When NH2 on hydroxylated wurtzite ZnO (10-10) with 3.0 on-top OH, 3.0 bridging OH and 3.0 co-adsorbed H2O molecules per nm² (coverage 0.75 per nm², intact) is calculated with RPBE-D3//r2SCAN+rVV10 (remark: not checked against measurements), the adsorption energy, negative when adsorption is favourable is -0.51 eV.
We ran HSE06 on r2SCAN+rVV10 geometries on charge-compensated Ca-doped tetragonal HfO2 (P42/nmc) with Ca on 3.12% of cation sites and vacancies on 1.56% of O sites (clamped to the polar phase's (001) plane at -3% biaxial strain, in its own lowest orientation, one quasi-random Hf31CaO63 cell) (remark: not checked against measurements) and found that its calculated bandgap (counting any defect levels) is 5.69 eV.
We ran r2SCAN meta-GGA on P(i) in GaAs (gallium monoarsenide) (in the lowest form on its migration path) (remark: this method missed its lab check) and found that its V_rel (q = -1, E_F = VBM) is 25.0 Å³ and its relaxation volume of the defect with charge -1, electron chemical potential at the CBM is 7.3 Å³.
When an inhibitor layer of aniline (bound by aniline + OH* → C6H6N* + H2O) on amorphous WO3 with 4.1 OH per nm² (a model of tungsten's native oxide) (1.46 nm² cell) is calculated with HSE06-D3(BJ)//r2SCAN+rVV10 (remark: r2SCAN+rVV10 missed its lab check on layers' densities and losses; one patch of a glass that a learned potential made; this layer may not form), the coverage-dependent reaction energy per added molecule (0 to 0.7 molecules per nm²) is -0.15 eV, the coverage-dependent reaction energy per added molecule (0.7 to 1.4 molecules per nm²) is -0.17 eV, the coverage-dependent reaction energy per added molecule (1.4 to 2 molecules per nm²) is -0.11 eV, the coverage-dependent reaction energy per added molecule (2 to 2.7 molecules per nm²) is 0.02 eV and the coverage-dependent reaction energy per added molecule (2.7 to 3.4 molecules per nm²) is 0.40 eV.
We ran CCSD(T)//ωB97X-D3(BJ) on gaseous ZrOCl (name: chlorooxozirconium) (remark: not checked against measurements) and found that its first vertical ionization energy is 7.20 eV, its adiabatic IE is 7.16 eV, its EA (adiabatic) is 1.73 eV and its first VDE of the corresponding monoanion is 1.76 eV.
We ran r2SCAN+rVV10 on the etch step (*O)2SiF2 + CF2(g) → (*O)SiF2-CF2-*O (CF2 inserting into the Si-O back bond; once the site has reacted with 1 HF) on α-cristobalite SiO2(101) with 4.9 single Si-OH groups per nm² (1.63 nm² cell) and found that its equilibrium length of the newly formed Si-C bond in the optimized product structure is 1.91 Å and its equilibrium length of the newly formed O-C bond in the optimized product structure is 1.35 Å.
We ran CCSD(T)//ωB97X-D3(BJ) on the gas-phase dissociative ionization e⁻ + AlMe2I → AlMeI + CH3⁺ + 2 e⁻ (remark: not checked against measurements) and found that its E_th (thermochemical, 0 K) is 13.29 eV.
When the reaction GaCl* + F* + SiCl4(g) → GaCl2* + SiFCl3(g) at a top Ga atom (originally bonded to 3 N and 3 F) on GaN(0001), with three F for every four top Ga atoms (1.40 nm² cell) is calculated with rev-vdW-DF2//r2SCAN+rVV10 (remark: not checked against measurements; the polar slab has an unscreened field), the energy of reaction for ligand uptake is -0.86 eV.
When the CH3C(CH)C(CH2)CH3* + O* → CH3C(CH)C(CH)CH3* + OH* step on the (10-11) surface of Ru is calculated with r2SCAN+rVV10//rev-vdW-DF2 (remark: not checked against measurements), the Δ_rE for separately adsorbed species is -0.05 eV.
When perovskite-type CaTiO3 (stress-free, space group Pnma, pseudocubic axes a ≤ b ≤ c, single domain at 0 K and fixed strain) is calculated with DFT-LDA (remark: the same calculation in r2SCAN+rVV10 missed its lab check; the soft mode is very sensitive to the pseudopotentials; r2SCAN+rVV10 overestimates undoped CaTiO3's permittivity), the large-signal permittivity along c over ±1 MV/cm is 149, the induced dipole moment per unit volume along c in a 1 MV/cm field is 13.07 μC/cm² and the energy storage density at 1 MV/cm along c is 5.55 J/cm³.
When the gas-phase dissociative ionization e⁻ + AlF3(thf) → AlF3⁺ + THF + 2 e⁻ (thf: tetrahydrofuran) is calculated with PBE0-D3(BJ)//ωB97X-D3(BJ) (remark: not checked against measurements), the E_th (thermochemical, 0 K) is 15.60 eV.
We ran B2GP-PLYP-D3(BJ)//ωB97X-D3(BJ) on the gas-phase dissociative ionization e⁻ + Mo(CO)3(CNMe) → Mo(CO)2(CNMe)⁺ + CO + 2 e⁻ (CNMe: methyl isocyanide) (remark: not checked against measurements; a ground state's spin is unsure) and found that its E_th (thermochemical, 0 K) is 9.00 eV.
When the gas-phase dissociation Mo(NtBu)(NMe2)⁻ → Mo(NMe2) + NtBu⁻ is calculated with ωB97M-V//ωB97X-D3(BJ) (remark: not checked against measurements), the dissociation energy at 0 K is 5.20 eV.
We ran ωB97M-V//ωB97X-D3(BJ) on the gas-phase dissociation TiH(NHMe)3⁺ (rearranged) → TiH(NHMe)2⁺ + NHMe (remark: not checked against measurements) and found that its dissociation energy at 0 K is 3.93 eV.
When ZrO2 with the monoclinic P21/c structure, Gd acceptors on 6.25% of the cation sublattice, O-site vacancies (1.56%) providing charge compensation (clamped to the polar phase's (001) plane at +3% biaxial strain, in its own lowest orientation, one quasi-random Zr30Gd2O63 cell) is calculated with DFT (PBEsol) (remark: not checked against measurements), the pseudocubic short-axis length is 5.138 Å, the intermediate pseudocubic lattice constant is 5.229 Å and the maximum pseudocubic lattice parameter is 5.420 Å.
When the transition state of the gas-phase reaction Hf(CH3O)3Cp + Si(NH2)4 → Hf(NHSi(NH2)3)(CH3O)2Cp + CH3OH (singlet path; second reactant: a molecular model of an amino group; surface modeled: silicon nitride) is calculated with ωB97X-D3(BJ) (remark: another of the model's groups binds in the highest saddle, which may lie too low), the magnitude of the imaginary wavenumber is 857 cm⁻¹, the Hf–N bond length (additional bond between the reactants) is 2.40 Å, the Hf–N Mayer BO (additional inter-reactant bond) is 0.42 and the Hirshfeld fragment charge (first reactant) is -0.10 e.
We ran PBE0-D4//rev-vdW-DF2 on gaseous Cu2(C10H21N2)2 in the saturated vapor over solid Cu2(C10H21N2)2 (C10H21N2 has SMILES CCC(C)N=C(C)[N-]C(C)CC) (molecular crystal, space group C2/c, 2 formula units per primitive cell, an ordered model of a disordered crystal) (remark: the same calculation in rev-vdW-DF2 missed its lab check on differences between like compounds; melting and decomposition are ignored; this method overstates metal-organics' vapor pressures, on average over tenfold; the crystal's structure is less sure, from a coarse mesh; a very soft mode may overstate the entropy and pressure) and found that its vapor mole fraction y_i at P_sat = 1 Torr is 1.
When the gas-phase reaction SeH(NEt2) → SeH(NHEt) + C2H4 is calculated with transition-state theory on ωB97M(2)//PBE0-D3(BJ) (remark: not checked against measurements), the log10 of the high-pressure-limit rate constant in s⁻¹ at 200 °C is -17.5, the log10 of the high-pressure-limit rate constant in s⁻¹ at 300 °C is -12.0 and the log10 of the high-pressure-limit rate constant in s⁻¹ at 400 °C is -8.1.
We ran r2SCAN meta-GGA on an O atom (bonded to 3 In and 1 Zn; 2.94 Å from the defect) at interstitial H (charge -1; as H on metal; nearest metals Zn at 1.6 Å, Zn at 1.7 Å, In at 2.6 Å, In at 2.7 Å and In at 3.5 Å) in amorphous indium gallium zinc oxide with an atomic ratio of In:Ga:Zn = 3:1:1 (remark: not checked against measurements; a learned potential made the glass; usually not the lowest form at this charge; includes a lasting rearrangement of the glass; without the cell's charged background, about 0.2 eV higher per unit of positive charge; with the core hole its sign may differ) and found that its initial-state ΔBE(O 1s) vs. the O mean in the defect-free film is -0.24 eV and its initial-state O 1s core-level binding energy shift relative to the same atom in the defect-free structure is 0.01 eV.
When the gas-phase dissociative electron attachment e⁻ + SeMe(SH) → SeMe⁻ + SH is calculated with B2GP-PLYP-D3(BJ)//ωB97X-D3(BJ) (remark: not checked against measurements), the E_th (thermochemical, 0 K) is 0.68 eV.
When Y on Hf's site in monoclinic HfO2 in P21/c (charge -1, no free-carrier scattering, averaged over directions) is calculated with PBEsol (partly with r2SCAN force constants) + T-matrix and Boltzmann transport (remark: the same calculation in r2SCAN missed its lab check on dopants that give free carriers; the defect's scattering is probably a little low; the host's anharmonic force constants fit less well than usual), the defect concentration n_d that lowers κ_L by 10% at 300 K is 1.8e+20 cm^-3.
We ran HSE06 hybrid DFT on chromium atom replacing molybdenum in a free-standing 2H-MoTe2 monolayer (remark: may be a broken-symmetry spin state; such sites, shapes and spins missed their lab check) and found that its total spin magnetization for charge state +1 is 1 Bohr magnetons, its total spin magnetization for charge state 0 is 0.0 Bohr magnetons, its total spin magnetization for charge state -1 is 1 Bohr magnetons and its total spin magnetization for charge state -2 is 2 Bohr magnetons.
We ran RPBE on rescaled r2SCAN geometries on the V_Sc–O complex in ScAl in No. 221 (O next to 2 Al and 3 Sc, including the vacancy's formation, O taken from O2 gas, removed Sc referred to the pure element) (remark: not checked against measurements; a site further from the vacancy may bind it more) and found that its E_sol (no ZPE) is -3.02 eV and its E_sol incl. r2SCAN ZPE is -2.99 eV.
When the gas-phase reaction BiF → Bi + F is calculated with a collision-limit estimate on PBE0-D3(BJ) (remark: not checked against measurements; spin-orbit coupling is treated only roughly), the maximum possible log10 k∞ at 200 °C, k∞ in s⁻¹ is -25.7, the maximum possible log10 k∞ at 300 °C, k∞ in s⁻¹ is -18.6 and the maximum possible log10 k∞ at 400 °C, k∞ in s⁻¹ is -13.5.
When an O atom (bonded to 1 In and 3 Zn; 3.39 Å from the defect) at an O vacancy (charge 0; the missing O was bonded to 1 Ga and 3 Zn; nearest metals Ga at 1.4 Å, Zn at 1.7 Å, Zn at 2.0 Å, Zn at 2.2 Å and In at 2.9 Å) in amorphous In-Ga-Zn oxide (In:Ga:Zn = 1:1:2) is calculated with r2SCAN meta-GGA (remark: not checked against measurements; a learned potential made the glass; with the core hole its sign may differ), the initial-state ΔBE(O 1s) vs. the O mean in the defect-free film is -0.21 eV and the initial-state O 1s core-level binding energy shift relative to the same atom in the defect-free structure is -0.12 eV.
We ran r2SCAN-D4//ωB97X-D3(BJ) on the gas-phase DEA reaction SiF3Br + e⁻ → SiF2Br⁻ + F (remark: not checked against measurements) and found that its E_th (thermochemical, 0 K) is 4.12 eV.
When the model's only W atom bonded to seven W, two O and one Al in the electrode in a stack of W(110)/amorphous Al2O3/W(110) with an excess of 6.2 O atoms nm⁻² is calculated with PBEsol on r2SCAN geometries (remark: atoms' shifts narrowly missed their lab check; one small model of the interface; the stack has a lower, rebuilt form), the W 4f initial-state BE shift from the mean line within the electrode is 0.24 eV.
When TaNI2(a) + H(a) → TaNI(a) + HI(a) on an ε-TaN(10-11) slab terminated by N atoms is calculated with harmonic transition-state theory on rev-vdW-DF2 (remark: this method missed its lab check on barriers; only an estimate, as no saddle converged), the lg(k_f/s⁻¹) at 200 °C, site-normalised, unit coverages is -13.7, the lg(k_f/s⁻¹) at 300 °C, site-normalised, unit coverages is -9.1, the lg(k_f/s⁻¹) at 400 °C, site-normalised, unit coverages is -5.9 and the log₁₀(k_−1/s⁻¹), reverse step, per site with θ = 1 for each reacting adsorbate, T = 300 °C is 11.0.
When the reaction MoOCl4* + Al* → MoOCl3* + AlCl* on Mo(321) is calculated with RPBE//rev-vdW-DF2 (remark: this method puts whole depositions too far uphill), the Δ_rE for separately adsorbed species is -1.24 eV.
When the etch reaction LaF3(s) + 3 HCl(g) → LaCl3(g) + 3 HF(g) of periodic bulk crystal of LaF3 in P-3c1 is calculated with r2SCAN+rVV10, the overall reaction energy per atom removed is 4.72 eV.
We ran RPBE//rev-vdW-DF2 on the elementary step RhCl(PF3)2* → Rh(PF3)2* + Cl* on Cl-covered Rh(111) with 2.5 preadsorbed Cl atoms per nm² (1.57 nm² cell) (remark: it may split as it lands) and found that its E_TS − E_IS, with the adsorbed reactant as initial state is 0.05 eV.
When the gas-phase adduct of Zn(CH3)2 with N2H4 preceding protonolysis to Zn(NH2NH)(CH3) and CH4 (singlet) is calculated with ωB97X-D3(BJ), the entropy relative to the separated reactants at 298 K and 1 bar is -129.9 J/(mol K) and the Hirshfeld fragment charge (first reactant) is -0.16 e.